Computed values

Within GGA-PBE, ordered Sc₀.₈₇₅In₀.₁₂₅N (P2/m, No. 10) (at a pressure of 3 GPa) is found to have a lattice constant a of 5.536 Å, a lattice constant b of 3.201 Å, a lattice constant c of 10.59 Å, a density of 4.867 g/cm³, a mean distance to the nearest neighbour of 2.239 Å and a shortest distance from Sc to its first shell of neighbours of 2.205 Å.
Within GGA-PBE, Co2AgPd (P-6m2) (+0.8% uniaxial strain along [1-100]) is found to have a mean transverse strain of -0.246 %.
Within GGA-PBE, moncheite (PtTe₂) (-1.5% (101̄0) biaxial strain) is found to have a lowest optical phonon at the zone centre (negative if imaginary) of 97.75 cm⁻¹.
Within GGA-PBE, Ge2SiN4 (Cc) (+2.4% biaxial strain in the (001) plane, other dimensions held) is found to have a calculated band gap of 2.10 eV.
Within PBE+D4, Cd₄SbB₃O₁₀ (Cm, No. 8) is found to have a hole mass (harmonic mean over directions) of 2.507 m_e.
Within PBEsol+SOC, clausthalite (PbSe) (remark: doubtful: the gap is so narrow that the bands may be crossed or inverted) is found to have a calculated band gap of 0.08 eV. In the lab, it shows a band gap of 0.28 eV (300 K, direct).
Within GGA-PBEsol, Ta₃VO₁₀ (Pm, No. 6) (at a pressure of 20 GPa) is found to have a hole mass (harmonic mean over directions) of 2.105 m_e.
PtAuIn₄ (R3̄m, No. 166) (+2.25% (0001) biaxial strain) was studied in GGA-PBE, where its calculated band gap equals 0.00 eV.
GaAlAsSb (P3m1, No. 156) was studied in PET-MAD-S 1.6 (machine-learned potential) (remark: without LO-TO splitting), where its highest zone-center phonon frequency equals 356 cm⁻¹.
Within HSE03, Ca₄As₂Se (P6̄m2, No. 187) is found to have a calculated band gap of 0.50 eV.
A 2D slab of CrTaSe₄ was studied in r²SCAN, where its density of states within about 0.2 eV of the Fermi level equals 0.207 states/eV per atom, its spin polarisation near the Fermi level equals 0.48 % and its largest spin moment on one atom equals 2.880 μB.
Within GGA-PBE, hexagonal ZnSe (remark: doubtful) is found to have a static dielectric constant of 10.5. When ZnSe (cubic, F-43m) is measured, the static permittivity is 9.25 (constant stress).
Within GGA-PBE, cubic BaTiO3 (Pm-3m) (+1.2% biaxial strain in the (001) plane) (remark: doubtful) is found to have a hole mass (harmonic mean over directions) of 1.190 m_e.
TiS2 (P-3m1) (+1.2% uniaxial strain along [1-100]) was studied in DFT-LDA, where its lowest optical phonon at the zone centre (negative if imaginary) equals 192.2 cm⁻¹.
Fe2P-type Pt2Ge (P-62m) (+2.25% uniaxial strain along [1-100], other dimensions held) was studied in DFT-LDA, where its density of states within about 0.2 eV of the Fermi level equals 0.229 states/eV per atom.
GeS (Pnma) (on the lattice of GeSe) was studied in DFT-LDA, where its calculated band gap equals 1.27 eV. Measurements on unstrained GeS (orthorhombic, Pnma) find a band gap of 1.65 eV (direct).